At the DFT-HSE06 level, cubic Li9NS3 (Pm-3m) shows a calculated bandgap energy of 3.49 eV.

At the DFT-r2SCAN level, rhombohedral MgPt4In4 (R-3m) shows a formation energy of -0.63 eV per atom.

According to a calculation of effective masses (r2SCAN on HSE06+D3's structure, without spin-orbit coupling), Cs2Pt (P-3m1) has an avg. mh* of 2.41 m0, a m*_DOS,e of 0.99 m0, a smallest principal value of the conduction-band effective mass tensor of 0.65 m0, an electron effective mass in the heaviest direction of 0.70 m0, an energy of the next band above the CBM at the same k-point, relative to the CBM of 1.68 eV and a valence-band DOS effective mass of 8.06 m0.

At the linear response in r2SCAN level, tetragonal Sr3Hg2 (P4/mbm) shows an EPC constant λ calculated with r2SCAN of 0.43.

At the r2SCAN+rVV10 level, tetragonal Na2MnSbCl (P4/nmm) shows an effective mass of electrons of 2.59 m0.

According to Boltzmann equation in r2SCAN, spinel Y2CdS4 (temperature: 300) has a Tr(κL)/3 (r2SCAN, T = 300 K) of 6 W m⁻¹ K⁻¹, a 300 K lattice thermal conductivity (LTC) in the lowest-κ direction from r2SCAN Boltzmann transport calculations of 6.03 W m⁻¹ K⁻¹, a κL anisotropy (max/min) at room temperature from the r²SCAN phonon BTE of 1.00, an average phonon linewidth-to-frequency ratio at room temperature from the Boltzmann transport equation with r2SCAN of 1.6 % and a r2SCAN BTE coherent share of κ_lat at room temperature of 4 %.

At the HSE06+D3 level, hexagonal MoSe2 (P63/mmc) shows a calculated bandgap energy of 1.12 eV. Experiment gives MoSe2 (P63/mmc) a band gap of 1.1 eV (n-type).

At the r2SCAN+rVV10 level, hexagonal Sc2SbTe (P63/mmc) shows a formation energy of -1.28 eV per atom.